Calculated properties

r²SCAN gives the (10-10) GeSi2N4 surface in #148 an ionization potential (IP) of 5.35 eV.

r²SCAN predicts that the (0001) RbNbO2 surface in #194 has an ionization potential (IP) of 2.62 eV.